Formula	Space group	Functional	Result
K3CrH7	Fmm2	HSE06 hybrid DFT	calculated minimum direct band gap 4.64 eV
Sc2PdGe2	P4/mbm	r2SCAN meta-GGA	V/N 17.9 A^3/atom